1. AgLaSi (I4_1md): PET-MAD-S 1.6 (machine-learned potential) (remark: without LO-TO splitting) highest zone-center phonon 299 cm-1
2. wolframite-type scandium orthotantalate (P2/c), under uniaxial strain of -3% in the [010] direction: PBEsol (remark: without LO-TO splitting) highest zone-center phonon 823 cm-1